| Crystal | Case | Theory | Remark | Switching-induced shift of the electron injection barrier (P away from minus toward the electrode) [eV] |
|---|---|---|---|---|
| MFM capacitor at V = 0 (film: Pca21 Hf₀.₅Zr₀.₅O₂ (001), both electrodes: W (110)) | 8 cation planes thick, ordered alloy, bcc W strained to fit the film, abrupt single-domain model, polarization counted from cubic fluorite, with 1/2 O removed and 1/2 N added for each outermost cation at its top interface, at the bottom electrode | LDA on r²SCAN+rVV10 geometries | the same calculation in r2SCAN+rVV10 missed its lab check; includes any change in the interface's bonding | -0.48 |
| shorted parallel-plate capacitor made of (0001)-oriented WZ Al₀.₆₇Sc₀.₃₃N and (111)-oriented, titanium-terminated TiN electrodes | 8 cation planes thick, ordered alloy with zigzag chains of the rarer cation, rock-salt TiN strained to fit the film, single domain, with 1/3 F added for each outermost cation at its top interface, at the top electrode | LDA on r²SCAN+rVV10 geometries | the same calculation in r2SCAN+rVV10 missed its lab check; the electrode is strained by up to 5.6%; an interface reacted; a band edge is near the Fermi level in r2SCAN+rVV10, so carriers may spill into the film; includes any change in the interface's bonding | -0.88 |
| slab of Pca2_1 Hf₀.₅Zr₀.₅O₂(111) in contact on both sides with the (111) surface of short-circuited platinum electrodes | 6 cation planes thick, ordered alloy, fcc Pt strained to fit the film, abrupt single-domain model, polarization counted from cubic fluorite, with Al in place of all the outermost cations and 1/2 O removed for each outermost cation at its top interface, at the bottom electrode | LDA on r²SCAN+rVV10 geometries | the same calculation in r2SCAN+rVV10 missed its lab check; an electrode reconstructed; includes any change in the interface's bonding | 0.10 |